DFT results

Q: What does HSE give for Sr2BiSbO6 (R-3)?
A: The calculated minimum vertical band gap is 4.095 eV.

Q: What does HSE give for AgLa2Y (P4mm) (on the lattice of MgLa2Y)?
A: The calculated band gap is 0.00 eV.

Task: estimate the PBEsol+D3(BJ) result for CdSnZn2Te4 (I-4) (+1.5% uniaxial strain along [001], other dimensions held).
Answer: calculated band gap 0.42 eV

Task: estimate the r²SCAN result for CdAlSbSe (R3m) (on the lattice of CdAlSbS).
Answer: average nearest-neighbor distance ⟨dNN⟩ 2.509 angstrom and first-shell ⟨d⟩ at the Se site 2.391 angstrom